Computed values

At the r2SCAN+rVV10 level, one Ar atom in a-InGaZnO4 (at one cell's bottleneck, in a ring of 3 Ga, 2 In and 5 O atoms, centred 1.79 Å from the nearest atom of the undisturbed glass, closest contact Ar to O 2.47 Å, at the transition state) (remark: a learned potential made the glass; bonds of the glass change; a lower path may be missing) shows an Ar Bader charge of -0.04 e, a max. atomic displ. (host atoms) of 1.40 Å, a deformation energy of the glass of 2.66 eV and a strain energy still stored in the matrix after removal of the gas species of 0.48 eV. At the LAK with a full core hole on r2SCAN geometries level, an O atom (of a hydroxyl; neighbours Ga at 2.10 Å (which has 5 O), In at 2.19 Å (6 O), In at 2.28 Å (6 O); H at 0.975 Å; 0.98 Å from the defect) at interstitial H (charge +1; as a hydroxyl; nearest metals In at 2.5 Å, Ga at 2.7 Å, In at 2.7 Å, In at 2.8 Å and Ga at 2.9 Å) in amorphous In-Ga oxide (In:Ga = 1:1) (remark: such values missed their lab check; a learned potential made the glass) shows an O K-edge XAS onset shift vs. the same atom in the defect-free structure of 2.33 eV and an O K-edge absorption centroid shift relative to the same atom without the defect of 0.78 eV. At the HSE level, the complex formed by a hydrogen interstitial and lanthanum incorporated on the zirconium sublattice (H(i)–La(Zr)) in zircon (ZrSiO4) (charge +1, spin 1/2, about C1 symmetry, nucleus: O with 1 Si at 1.68 Å, 1 Zr at 2.22 Å and 1 La at 2.58 Å, with the most spin) (remark: this charge is never the stable one) shows a smallest-magnitude principal value of the ¹⁷O hyperfine tensor of 20.0 MHz, a ¹⁷O HFC principal value A_ii (second largest in magnitude) of 21.1 MHz, a principal component of A(¹⁷O) with the largest absolute value of -221 MHz and a core-polarization contribution to the ¹⁷O isotropic hyperfine coupling constant of 67.9 MHz. At the HSE level, the complex formed by titanium incorporated on the hafnium sublattice and fluorine incorporated on the oxygen sublattice (Ti(Hf)–F(O)) in tetragonal HfSiO4 (I4_1/amd) (charge 0, spin 1/2, about Cs symmetry, nucleus: Ti with 7 O at 2.01 to 2.33 Å, part of the defect and with the most spin) shows a spin-up minus spin-down electron count in the atom's Voronoi cell of 0.923 electrons, a local s-channel spin population (PAW-sphere projection) of 0.005 electrons, a net p-electron spin within the atom's projector augmented-wave sphere of 0.007 electrons and an atomic d spin population ρ_d (PAW sphere) of 0.892 electrons. According to ωB97M-V//ωB97X-D3(BJ), the gas-phase dissociation SiF3(iPr-amd)⁺ → SiF3 + iPr-amd⁺ (rearranged) (iPr-amd: N,N'-diisopropylacetamidinato) (remark: not checked against measurements) has a ΔE_diss(0 K) of 2.14 eV. According to ωB97M-V/C-PCM//B3LYP-D4 with no outer waters, the formation of [Au(C3H4N2)2]⁺ from [Au(C3H4N2)(H2O)]⁺ and C3H4N2 in aqueous solution with release of H2O (ligand, in any protonation state: imidazole) (remark: the same calculation in ωB97M-V/SMD missed its lab check) has a lg K for complex formation at 25 °C of 12.9. According to LDA, tetragonal (P42/nmc) ZrO2 with Sn on 6.25% of the cation sites (clamped to the polar phase's (001) plane at -2% biaxial strain, in its own lowest orientation, one quasi-random Zr30Sn2O64 cell) (remark: not checked against measurements) has a ⟨ε_∞⟩ of 5.56. At the r²SCAN level, the complex formed by molybdenum incorporated on the indium sublattice and aluminum incorporated on the indium sublattice (Mo(In)–Al(In)) in bixbyite In2O3 (most stable configuration of each charge state) (remark: not checked against measurements) shows a relaxation volume of the defect with charge +1, electron chemical potential at the VBM of -15.3 Å^3 and a relaxation volume for q = +1, E_F at the CBM of -9.9 Å^3.